Computed values

formula  symmetry  theory  result
hexagonal YMgZn  P-62m  r²SCAN  temperature coefficient of resistance (TCR) at 300 K 0.35 % per K; 77 K resistivity 8.4 μΩ-cm; ρ_wire (8 nm, 300 K, best of three axes) 31 μΩ-cm; current-weighted electron mean free path at 300 K 4.1 nm; Drude momentum relaxation time at 300 K 8.8 fs; carrier thermal conductivity at 300 K according to the Wiedemann–Franz law 16 W/m·K
trigonal InSiTe3  P-31m  r²SCAN  1D RMS atomic displacement (Si, 0 K) 5.1 pm; 1D RMS atomic displacement (Si, 300 K) 11.5 pm; 1D RMS atomic displacement (In, 0 K) 4.6 pm; 1D RMS atomic displacement (In, 300 K) 13.7 pm; 1D RMS atomic displacement (Te, 0 K) 4.2 pm; 1D RMS atomic displacement (Te, 300 K) 12.1 pm